Simulation summary

When F on O's site next to Nb on Hf's site in monoclinic HfO2 (space group P21/c) (charge 0, spin 1, on the O site with 3 Hf at a mean 2.08 Å, about C1 symmetry) is calculated with r2SCAN on HSE06 geometries, the summed spin population Σρ(F) is 0.06 electrons, the summed spin population Σρ(Hf) is 0.10 electrons, the summed spin population Σρ(Nb) is 1.47 electrons and the summed spin population Σρ(O) is 0.38 electrons.